Calculated properties

formula; symmetry; case; method; remark; result
monoclinic HfO2; P21/c; F on O's site next to Lu on Hf's site, in its lowest form at each charge; HSEsol; not checked against measurements; "(+/0) charge transition level above the VBM 0.20 eV; dε(+1/0)/dP, referenced to the VBM 10 meV/GPa; pressure derivative of the (+1/0) level depth below the conduction-band minimum 1 meV/GPa"
amorphous In-Ga-Zn-O (In:Ga:Zn = 1:3:6); -; "O atom (bonded to 1 Ga and 2 Zn; to 1 Ga and 3 Zn without the defect; 1.77 Å from the defect) at interstitial H (charge +1; as a hydroxyl; nearest metals Zn at 2.3 Å, Zn at 2.4 Å, Zn at 2.5 Å, Zn at 2.6 Å and In at 2.8 Å)"; LAK on r2SCAN geometries; "such values missed their lab check; a learned potential made the glass; includes a lasting rearrangement of the glass"; ¹⁷O quadrupolar coupling constant C_Q 4.65 MHz